Computed values

According to r²SCAN, monoclinic Si₂As₂Te [No. 9] has a calculated E_g of 0.8 eV.

At the PBE level, rhombohedral Cd₂VCl₆ [No. 148] shows a calculated E_g of 1.0 eV.

According to r²SCANh, tetragonal ordered PbHf₀.₅Ti₀.₅O₃ [No. 99] has a calculated E_g of 3.5 eV.

According to GW (G0W0@r²SCAN), monoclinic boron phosphate [No. 7] has a calculated E_g of 10.9 eV.